Calculated properties

formula	theory	remark	hole barrier [eV]
crystalline TiAlN₂ on top of a-HfO₂	r2SCAN with HSE06 band edges	a learned potential made the glass; doubtful	4.447
crystalline Nb3Hf on amorphous Al2O3 with 2 O/nm² between them	r2SCAN with HSE06 band edges	a learned potential made the glass; doubtful	4.463
crystalline Hf3MoN4 on amorphous HfO2	r2SCAN with HSE06 band edges	a learned potential made the glass; doubtful	4.485
CaZr on amorphous ZrO2	r2SCAN with HSE06 band edges	a learned potential made the glass; doubtful	4.318
W₃Ta on top of a-Al₂O₃	r2SCAN with HSE06 band edges	a learned potential made the glass; doubtful	4.341
Ru₃Bi on top of a-SiO₂	r2SCAN with HSE06 band edges	a learned potential made the glass; doubtful	5.207
NbSc on amorphous SiO2	r2SCAN with HSE06 band edges	a learned potential made the glass; doubtful	5.84
BiNi on top of a-ZrO₂	r2SCAN with HSE06 band edges	a learned potential made the glass; doubtful	3.678